crystal & case & functional & remark & isotropic part of the ²⁹Si hyperfine tensor [MHz] & A$_{dip}$(²⁹Si) (A∥ = A$_{iso}$ + 2A_dip) [MHz] \\
\hline
4H-SiC & pair made of an O interstitial and an O interstitial, 4H polytype, charge +1, spin 1/2, about Cs symmetry, nucleus: Si with 4 C at 1.81 to 1.89 Å, 1.81 Å from the atom with the most spin, mean of 2 alike & PBEsol on HSE06 geometries & this charge is never the stable one; the isotropic part lacks core polarization & 16.2 & 0.71 \\